Calculated properties

Compound & Symmetry & Method & Result \\
\hline
SrLaGa3 & Cmcm & r2SCAN meta-GGA & magnitude of the La quadrupole coupling constant 11.1 MHz; highest-frequency La NQR line 2.31 MHz \\
ScPtCu & Cmcm & r2SCAN meta-GGA & magnitude of the Cu quadrupole coupling constant 7.58 MHz; highest-frequency Cu NQR line 3.81 MHz \\
LaMnIrGe2 & I-4m2 & r2SCAN meta-GGA & magnitude of the Mn quadrupole coupling constant 4.94 MHz; highest-frequency Mn NQR line 1.47 MHz; EFG tensor eigenvalue Vzz for Ge 7.96 ×10²¹ V/m²; EFG asymmetry (Ge) 0.66; magnitude of the Ge quadrupole coupling constant 37.7 MHz; highest-frequency Ge NQR line 6.06 MHz \\
LaSc2Ru & P4/mmm & r2SCAN meta-GGA & magnitude of the Sc quadrupole coupling constant 0.761 MHz; highest-frequency Sc NQR line 0.163 MHz; EFG tensor eigenvalue Vzz for Ru 6.44 ×10²¹ V/m²; EFG asymmetry (Ru) 0.00; magnitude of the Ru quadrupole coupling constant 71.6 MHz; highest-frequency Ru NQR line 21.5 MHz \\
Zr4NiN2 & Cmcm & r2SCAN meta-GGA & magnitude of the N quadrupole coupling constant 0.135 MHz; highest-frequency N NQR line 0.106 MHz \\
TlAgInBr5 & C2/c & r²SCAN+rVV10 & magnitude of the In quadrupole coupling constant 55.8 MHz; highest-frequency In NQR line 9.26 MHz \\
Rb2NaAsBr6 & P2_1/c & r²SCAN+rVV10 & magnitude of the Na quadrupole coupling constant 0.233 MHz; highest-frequency Na NQR line 0.126 MHz; EFG tensor eigenvalue Vzz for As 0.33 ×10²¹ V/m²; EFG asymmetry (As) 0.73; magnitude of the As quadrupole coupling constant 2.52 MHz; highest-frequency As NQR line 1.37 MHz \\
SrBi2InO6 & R3 & r2SCAN meta-GGA & magnitude of the In quadrupole coupling constant 73.3 MHz; highest-frequency In NQR line 12.2 MHz \\
ZrGeTe3 & Pnma & r²SCAN+rVV10 & magnitude of the Ge quadrupole coupling constant 11.9 MHz; highest-frequency Ge NQR line 1.89 MHz \\
Ag2MgGaS4 & I-4 & r2SCAN meta-GGA & magnitude of the Ga quadrupole coupling constant 1.14 MHz; highest-frequency Ga NQR line 0.570 MHz; EFG tensor eigenvalue Vzz for S -6.11 ×10²¹ V/m²; EFG asymmetry (S) 0.92; magnitude of the S quadrupole coupling constant 10.3 MHz; highest-frequency S NQR line 5.81 MHz \\
RbMgMnCl5 & C2/c & r²SCAN+U+rVV10 & magnitude of the Mg quadrupole coupling constant 6.58 MHz; highest-frequency Mg NQR line 1.85 MHz; EFG tensor eigenvalue Vzz for Mn 1.79 ×10²¹ V/m²; EFG asymmetry (Mn) 0.82; magnitude of the Mn quadrupole coupling constant 14.2 MHz; highest-frequency Mn NQR line 3.88 MHz \\
SrMn2Si2 & I4/mmm & r2SCAN meta-GGA & magnitude of the Mn quadrupole coupling constant 8.15 MHz; highest-frequency Mn NQR line 2.45 MHz; EFG tensor eigenvalue Vzz for Si 3.67 ×10²¹ V/m²; EFG asymmetry (Si) 0.00 \\
KPbScCl6 & P-31c & r²SCAN+rVV10 & magnitude of the Cl quadrupole coupling constant 10.9 MHz; highest-frequency Cl NQR line 5.65 MHz \\
TiGeTe6 & C2/m & r²SCAN+rVV10 & magnitude of the Ge quadrupole coupling constant 52.5 MHz; highest-frequency Ge NQR line 8.74 MHz \\
BaSr7Co2Fe6O24 & Amm2 & r²SCAN+U & magnitude of the Co quadrupole coupling constant 173 MHz; highest-frequency Co NQR line 37.0 MHz \\
Mg4IrZn & I4/mcm & r2SCAN meta-GGA & magnitude of the Zn quadrupole coupling constant 29.0 MHz; highest-frequency Zn NQR line 8.71 MHz \\